Formula  Space group  Functional  Result
BiK3O3  I-43m  hybrid DFT (HSE06)  calculated energy band gap 4.1 eV
ZrNbSi3Se  Cmcm  DFT (r2SCAN)  magnetic moment 0.0 μB per atom